the reaction AlH2(EtCp)* → AlH2* + (EtCp)* on Al-terminated NiAl(100) by r²SCAN+rVV10//rev-vdW-DF2 (remark: the same calculation in rev-vdW-DF2 missed its lab check; the barrier may be far too high, as the top wasn't joined to the reactant; no saddle, as the path falls straight to the products) -> E_max(proposed path) − E(gas-phase reactant) -3.46 eV